Within RPBE + Boltzmann transport with electron-phonon scattering, InAgLi2 (F-43m) (remark: the same calculation in r2SCAN missed its lab check on Hall coefficients for a constant mean free path) is found to have an ordinary weak-field Hall coefficient at 295 K (negative if electron-like) of 1.61 ×10⁻¹⁰ m³/C and a phonon-limited Hall mobility at 295 K of 17 cm²/(V s).
the aqueous species CrCl2(OH)3(H2O)²⁻ (octahedral, S = 3/2) was studied in ωB97M-V/SMD//B3LYP-D4 with no outer waters, where its intrinsic atomic orbital charge on Cr equals 1.39 e, its mean intrinsic atomic orbital charge per Cl ligand equals -0.74 e, its mean intrinsic atomic orbital charge per hydroxide ligand equals -0.66 e, its intrinsic atomic orbital charge on the water ligand equals 0.08 e, its intrinsic atomic orbital charge on the most positive H equals 0.415 e and its spin population on Cr equals 2.91.
the gas-phase dissociative electron attachment e⁻ + LaF3 → LaF2⁻ + F was studied in CCSD(T)//ωB97X-D3(BJ) (remark: not checked against measurements), where its thermochemical threshold energy at 0 K equals 5.57 eV.
Within transition-state theory on r2SCAN-D4//ωB97M-V, the gas-phase reaction MoO2(acac)2 + NH3 → MoO2(NH2)(acac) + Hacac (acac: acetylacetonato) (remark: not checked against measurements; the saddle lies below the separated products; the barrier from the reactants' complex may be much higher) is found to have a log10 of the rate per molecule in s⁻¹ under 100 Pa of the co-reactant (200 °C) of -0.9, a log10 of the rate per molecule in s⁻¹ under 100 Pa of the co-reactant (300 °C) of -0.4 and a log10 of the rate per molecule in s⁻¹ under 100 Pa of the co-reactant (400 °C) of 0.0.
Within ωB97M-V//ωB97X-D3(BJ), gaseous HfCpMe (name: (cyclopentadienyl)(methyl)hafnium) (remark: spin-contaminated) is found to have a change in the cation's energy on relaxing from the neutral's geometry of -0.36 eV and a change in the anion's energy on relaxing from the neutral's geometry of -0.01 eV.
Within RPBE//r2SCAN+rVV10, the reaction Al* + 3 F* + 2 HBr(g) → Al vacancy + AlFBr2(g) + 2 HF(g) at a top Al atom (originally bonded to 5 F) on AlF3 in amorphous form (1.39 nm² slab cell) (remark: r2SCAN+rVV10 missed its lab check on which materials etch; one site of one small amorphous model) is found to have an overall reaction energy per atom removed of 2.82 eV.
wurtzite GaN(0001) sandwiched between short-circuited Ti-terminated TiB2(0001) electrodes (t = 8 cation planes, TiB2 (AlB2 type) strained to film, abrupt, single-domain, planes numbered along +P) was studied in r2SCAN+rVV10 (remark: not checked against measurements; the electrode is strained by up to 5.2%), where its out-of-plane polar cation-anion offset in cation plane 7 equals 0.68 Å and its out-of-plane polar cation-anion offset in cation plane 8 equals -0.99 Å.
Within r²SCAN, Sn_Zn-H complex near the a-Al2O3/a-InGaZn4O7 interface (z = 0.3 Å into amorphous InGaZn4O7, with z = 0 at interface 1) (remark: one site in one model; shallow levels aren't counted; its depth differs with its charge) is found to have a stable charge with the Fermi level at the VBM of amorphous InGaZn4O7 of 3 e and a stable charge with the Fermi level at the CBM of amorphous InGaZn4O7 of 1 e.
the first intermediate in the aqueous cleavage of the Si-O bond of SiF-O at a corner of the cage Si4O6, whose other corners bear H (a cluster model of SiO2) by water (3 further explicit waters, in pure water, associative path; at this point: adduct) was studied in ωB97M-V/SMD//B3LYP-D4, where its Si-O Wiberg bond order (bond to the leaving group) equals 0.62, its intrinsic atomic orbital charge on the central Si equals 1.93 e and its intrinsic atomic orbital charge on the leaving O equals -1.01 e.
Within HSE06, polar orthorhombic ZrO2 (space group Pca2_1) with 12.5% of the cations replaced by Ga and 6.25% of the anions replaced by F (σ = 0, Zr28Ga4O60F4 SQS (one configuration), monodomain, direction 1 = longest axis, direction 3 = +P defined from the fluorite structure) (remark: not checked against measurements; functionals disagree widely) is found to have a piezoelectric constant e33 of -0.89 C/m².
N/NiAl(110) with 8.7 N atoms nm⁻² adsorbed on the originally clean surface (0.92 nm² slab cell) was studied in RPBE//r2SCAN+rVV10 (remark: a rebuilt layer, which a real surface needn't reach; r2SCAN+rVV10 missed its lab check on level shifts; r2SCAN+rVV10's magnetism here may be an artefact; this coverage is unstable against its neighbours, or a lower structure was missed), where its work function equals 3.69 eV and its change in work function from the unmodified surface equals -0.93 eV.
An O atom (bonded to 3 In and 1 Zn at 2.07 to 2.24 Å) in amorphous In-Zn-O with In:Zn = 1:3 (defect-free, melt-quenched sample 1) was studied in HSE06 on r2SCAN geometries (remark: such values missed their lab check; a learned potential made the glass), where its quadrupole coupling C_Q of ¹⁷O equals 4.56 MHz.